Sc2AuIn (P4/mmm) by DFT (LDA) (remark: doubtful: it includes the strain energy of another functional's geometry) → ΔEf -0.70 eV/atom
PdHfSi (C2/m, No. 12) by PET-OMAD-S (machine-learned potential) → ΔEf -0.93 eV/atom